Relaxed structures from a DFT study of F on O's site next to Ge on La's site in La2O3 (P-3m1); on the O site with 4 La at a mean 2.39 Å

They can include metastable forms, forms that only their symmetry keeps from distorting, and reference structures, such as a clean host or a free molecule. Many lattices were held, and may come from another functional. Learned potentials proposed many of the starting structures, and made any amorphous part.

A supercell with the defect (1 F, 1 Ge, 47 La and 71 O atoms, charge -1, net moment 1 μB), relaxed in HSE06:
120
Lattice="0 13.6321 0 11.8057 -6.816 0 0 -6.816 -12.254" pbc="T T T"
O 11.79 -6.878 -12.182
O 7.886 -6.826 -12.247
O 0.238 -6.652 -12.195
O 7.57 0.097 -12.16
O 9.79 -3.736 -12.089
La 9.836 -1.171 -10.86
La 0.02 -4.59 -10.758
La 1.949 5.71 -10.775
La 5.926 -7.959 -10.75
La 9.847 -7.992 -10.68
La 7.922 -4.579 -10.713
La 11.738 -4.582 -10.721
La 3.949 -4.524 -10.739
La 1.918 -1.144 -10.696
La 5.88 -1.092 -10.717
La 7.831 2.23 -10.747
La 3.903 2.284 -10.737
O 7.872 -2.264 -10.155
O 9.825 1.081 -10.183
O 7.884 -9.104 -10.076
O 2.026 -5.666 -10.061
O 5.903 -5.692 -10.122
O 11.788 -2.286 -10.149
O 3.89 -2.246 -10.061
O 1.967 1.135 -10.061
O 3.93 4.55 -10.129
O 11.796 -9.123 -10.028
O 9.831 -5.774 -9.96
O 5.819 1.168 -10.021
O 9.826 -1.183 -8.361
O 5.9 -7.995 -8.346
O 0.01 -4.59 -8.331
O 3.944 -4.519 -8.333
O 7.895 -4.523 -8.299
O 5.91 -1.128 -8.283
O 3.908 2.313 -8.265
O 7.838 2.251 -8.334
O 1.959 5.671 -8.33
O 9.843 -8.004 -8.216
O 11.773 -4.576 -8.247
O 1.892 -1.123 -8.22
La 5.901 -5.69 -7.677
La 7.888 -2.269 -7.682
La 11.772 -2.265 -7.675
La 9.824 1.1 -7.696
La 3.919 4.585 -7.684
La 1.993 7.969 -7.661
La 11.775 -9.194 -7.583
La 9.789 -5.717 -7.567
La 3.903 -2.277 -7.634
La 5.879 1.135 -7.639
La 1.978 1.159 -7.637
La 7.866 4.512 -7.606
O 2.041 -3.485 -6.262
O 7.528 -6.658 -6.211
O 3.956 0.039 -6.151
O 9.824 2.995 -6.213
O 5.888 -3.395 -6.104
O 9.834 -3.323 -6.147
O 11.793 -0.084 -6.132
O 7.883 0.009 -6.096
O 1.947 3.429 -6.099
O 6.013 3.459 -6.084
O 3.962 6.789 -6.146
O 0.008 0.093 -5.945
La 7.798 -4.56 -4.652
La 5.889 5.763 -4.665
Ge 10.492 -7.382 -4.613
La 3.9 -4.509 -4.606
La 9.835 -1.185 -4.61
La 2.006 -1.087 -4.559
La 5.928 -1.142 -4.62
La 7.945 2.207 -4.648
La 11.753 2.194 -4.61
La 3.999 2.311 -4.604
La 0.103 2.352 -4.603
La 1.966 5.688 -4.622
O 9.841 -5.638 -4.112
O 7.856 -2.3 -3.95
O 3.957 -2.249 -3.957
O 5.938 1.13 -3.969
O 3.95 4.581 -3.979
O 1.966 7.939 -3.967
O 9.809 1.058 -3.894
O 2.055 1.205 -3.95
F 7.869 4.539 -3.893
O 0.02 4.573 -3.922
O 5.841 7.981 -3.932
O 0.345 11.114 -3.935
O 7.907 -4.602 -2.209
O 2.029 -1.093 -2.153
O 5.931 -1.136 -2.169
O 0.011 2.294 -2.204
O 3.996 2.319 -2.175
O 7.873 2.314 -2.188
O 1.975 5.693 -2.167
O 5.941 5.676 -2.228
O 3.903 9.117 -2.17
O 9.831 -1.198 -2.147
O 11.762 2.208 -2.121
La 9.893 -5.672 -1.554
La 0.07 11.336 -1.625
La 3.958 -2.261 -1.51
La 7.886 -2.324 -1.524
La 5.917 1.132 -1.526
La 9.802 1.091 -1.476
La 2 1.167 -1.508
La 0.009 4.551 -1.495
La 3.949 4.583 -1.53
La 1.966 7.968 -1.521
La 5.892 7.952 -1.505
La 7.792 4.516 -1.395
O 9.813 5.636 -1.282
O 1.953 10.233 -0.058
O 9.854 -3.485 -0.05
O 5.922 -3.429 -0.022
O 3.969 0.036 -0.033
O 1.969 3.427 -0.002
O 5.916 3.477 -0.036
O 3.942 6.834 -0.025
